Computed values

1. ordered Sn0.5Si0.5O2 in C2: PBE avg. distance from Si to its 4 NNs 1.633 Å